DFT results

SevenNet-0 (machine-learned potential) predicts that the (100) surface plane of Au2RhSc (I4/mmm) (thickness t = 7.8 Å) has an E_surf of 1.20 J/m^2.

HSE06 gives the (100) surface plane of IrLaSbO (P4/nmm) (thickness t = 10.5 Å) (remark: doubtful: it includes the strain energy of another functional's geometry) an E_surf of 1.01 J/m^2.

HSEsol gives the (0001) surface plane of Pt3Mn (P6_3/mmc) (thickness t = 6.8 Å) (remark: doubtful: it includes the strain energy of another functional's geometry) an E_surf of 1.72 J/m^2.

OFR2 predicts that the (001) surface plane of Ga2Ni5Pt2 (C2/m) (thickness t = 11.0 Å) (remark: doubtful: it includes the strain energy of another functional's geometry) has an E_surf of 1.75 J/m^2.

HSE06 predicts that the (001) surface of MoCoGe (Pnma) (6.9 Å film) (remark: doubtful: it includes the strain energy of another functional's geometry) has an E_surf of 2.47 J/m^2.

r2SCAN+SOC gives the (11-20) surface of Ta2NbWC2 (P3m1) (4.6 Å film) (remark: doubtful: it includes the strain energy of another functional's geometry) an E_surf of 3.48 J/m^2.

HSE06 predicts that the (111) surface plane of Zn3Pd (Pm-3m) (thickness t = 6.6 Å) (remark: doubtful: it includes the strain energy of another functional's geometry) has an E_surf of 0.90 J/m^2.

r2SCAN gives the (010) surface plane of SnZrSr2O6 (P2_1/c) (thickness t = 11.5 Å) an E_surf of 1.41 J/m^2.

r2SCAN+D3(BJ)-ATM predicts that the (10-11) surface plane of V4C3 (R-3m) (thickness t = 5.0 Å) has an E_surf of 3.86 J/m^2.

HISS gives the (010) surface of Sn2STe (Pmc21) (4.6 Å film) (remark: doubtful: it includes the strain energy of another functional's geometry) an E_surf of 0.14 J/m^2.

HSE06 gives the (001) surface plane of AgScTe2 (P-42_1m) (thickness t = 18.2 Å) an E_surf of 0.30 J/m^2.

PET-MAD-S 1.6 (machine-learned potential) gives the (100) surface plane of MoTi3N2 (C2/m) (thickness t = 8.5 Å) an E_surf of 1.96 J/m^2.

r2SCAN+rVV10 predicts that the (100) surface plane of SnRuCa (P4/nmm) (thickness t = 6.8 Å) (remark: doubtful: it includes the strain energy of another functional's geometry) has an E_surf of 1.36 J/m^2.

PBEsol gives the (100) surface plane of Pt3Ti3Ge2Si (Imm2) (thickness t = 4.2 Å) an E_surf of 2.06 J/m^2.

r2SCAN+SOC gives the (11-20) surface plane of GaHf2C (R-3m) (thickness t = 8.1 Å) (remark: doubtful: it includes the strain energy of another functional's geometry) an E_surf of 2.53 J/m^2.

PBEsol gives the (100) surface of SrNiGa3 (I4mm) (8.5 Å film) an E_surf of 1.04 J/m^2.

PBEsol gives the (110) surface plane of SnAu4Y (P4/mmm) (thickness t = 10.3 Å) an E_surf of 0.75 J/m^2.

r2SCAN gives the (11-20) surface plane of Al2Ga2N3P (R3m) (thickness t = 4.9 Å) an E_surf of 1.30 J/m^2.

r2SCAN gives the (110) surface plane of CoIrTiSi (F-43m) (thickness t = 6.3 Å) (remark: not the ground state) an E_surf of 2.09 J/m^2.

MACE-MPA-0 (machine-learned potential) gives the (101) surface plane of La4Ba2Sb3O2 (I4/mmm) (thickness t = 4.8 Å) an E_surf of 0.52 J/m^2.

mBEEF gives the (11-20) surface plane of Al2CuNiCo (P3m1) (thickness t = 5.9 Å) (remark: doubtful: it includes the strain energy of another functional's geometry) an E_surf of 1.75 J/m^2.

PBEsol gives the (110) surface of MgHfZrPd (P4mm) (13.8 Å film) an E_surf of 1.69 J/m^2.

r2SCAN gives the (100) surface plane of IrLaMgGe2 (I-4m2) (thickness t = 10.4 Å) an E_surf of 1.33 J/m^2.

r2SCAN+rVV10 predicts that the (001) surface plane of Sn4Au2Ni (C2/m) (thickness t = 11.5 Å) has an E_surf of 1.12 J/m^2.